* AgC2N3 [Pnma], +1.5% biaxial strain in the (001) plane: PBEsol (remark: doubtful) CBM effective mass 0.67 m_0